DFT results

| formula | system | functional | remark | ω_harm [1/cm] |
|---|---|---|---|---|
| hydroxylated α-cristobalite SiO₂(101) (single silanols, 4.9 OH/nm²) | band of the bend of OH bonded to Si (mixed with the Si-O stretch of OH bonded to Si; motion of the slab's own bonds; the lower in wavenumber of 2 such; one mode per cell) at the reacting site before the step O-SiMe3* + Si2Cl6 → O-Si(SiCl3)Cl2* + SiMe3Cl (earlier: SiMe3(NMe2) binds at O-H and loses NMe2 as HNMe2; SiCl3 = trichlorosilyl), lateral cell size 1.6 nm² | PBEsol | such values missed their lab check in r2SCAN+rVV10 | 873 |